First-principles data

Formula & Case & Functional & Remark & Result \\
\hline
parallel-plate capacitor of wurtzite-type Al$_{0.67}$Sc$_{0.33}$N(0001) with both W(110) plates grounded & 8 cation planes thick, ordered alloy with zigzag chains of the rarer cation, bcc W strained to fit the film, abrupt single-domain model, with 2/3 N added for each outermost cation at its top interface, polarized toward the top interface, planes counted from the interface that the polarization points away from & r²SCAN+rVV10 & not checked against measurements & density of states at the Fermi level in cation plane 7 0.0036 per eV per cation; density of states at the Fermi level in cation plane 8 0.029 per eV per cation \\
a shorted capacitor of wurtzite Al0.67Sc0.33N (0001) between Mo(110) electrodes & 8 cation planes thick, ordered alloy with zigzag chains of the rarer cation, bcc Mo strained to fit the film, single domain, with 1/3 O added for each outermost cation at its top interface, polarized toward the top interface, planes counted from the interface that the polarization points away from & r²SCAN+rVV10 & not checked against measurements; an interface reacted & density of states at the Fermi level in cation plane 7 0.0035 per eV per cation; density of states at the Fermi level in cation plane 8 0.053 per eV per cation \\
ferroelectric Pca2_1 HfO$_{2}$(001) film sandwiched between W(110) electrodes under short-circuit conditions & 8 cation planes thick, bcc W strained to fit the film, abrupt single-domain model, polarization counted from cubic fluorite, with 1/2 O added and 1/2 H added for each outermost cation at its top interface, polarized toward the top interface, planes counted from the interface that the polarization points away from & r²SCAN+rVV10 & not checked against measurements & density of states at the Fermi level in cation plane 7 0.0045 per eV per cation; density of states at the Fermi level in cation plane 8 0.080 per eV per cation \\
parallel-plate capacitor of wurtzite-type Ga$_{0.67}$Sc$_{0.33}$N(0001) with both Ag(111) plates grounded & 8 cation monolayers, alloy ordered with zigzag chains of the minor cation, misfit taken up by straining the fcc Ag, atomically abrupt interfaces, no domain walls, numbering starts at the interface with negative polarization charge & r²SCAN+rVV10 & not checked against measurements & density of states at the Fermi level in cation plane 7 0.0090 per eV per cation; density of states at the Fermi level in cation plane 8 0.045 per eV per cation \\
a shorted capacitor of wurtzite Al0.67Sc0.33N (0001) between Ti-ended TiN(111) electrodes & 8 cation planes thick, ordered alloy with zigzag chains of the rarer cation, rock-salt TiN strained to fit the film, abrupt single-domain model, with Ru in place of the metal of the electrode's first plane at its top interface, polarized away from the top interface, planes counted from the interface that the polarization points away from & r²SCAN+rVV10 & not checked against measurements; the electrode is strained by up to 5.6%; an electrode reconstructed & density of states at the Fermi level in cation plane 7 0.010 per eV per cation; density of states at the Fermi level in cation plane 8 0.042 per eV per cation \\
ferroelectric Pca2_1 ZrO$_{2}$(001) film sandwiched between W(110) electrodes under short-circuit conditions & 8 cation planes thick, bcc W strained to fit the film, abrupt single-domain model, polarization counted from cubic fluorite, with 1/2 O removed for each outermost cation at its top interface, polarized toward the top interface, planes counted from the interface that the polarization points away from & r²SCAN+rVV10 & not checked against measurements & density of states at the Fermi level in cation plane 7 0.017 per eV per cation; density of states at the Fermi level in cation plane 8 0.25 per eV per cation \\
MFM capacitor of tetragonal (P4mm) PbZr$_{0.5}$Ti$_{0.5}$O$_{3}$ (001) with its Rh-terminated RhAl(001) top and bottom electrodes shorted & 17 cation planes thick, ending in PbO, ordered alloy, CsCl-type RhAl strained to fit the film, abrupt single-domain model, planes counted from the interface that the polarization points away from & r²SCAN+rVV10 & not checked against measurements; the electrode is strained by up to 5.2% & density of states at the Fermi level in cation plane 7 1.9e-05 per eV per cation; density of states at the Fermi level in cation plane 8 1.3e-06 per eV per cation; density of states at the Fermi level in cation plane 9 2.7e-06 per eV per cation; density of states at the Fermi level in cation plane 10 2e-06 per eV per cation; density of states at the Fermi level in cation plane 11 1.7e-05 per eV per cation; density of states at the Fermi level in cation plane 12 6.3e-05 per eV per cation \\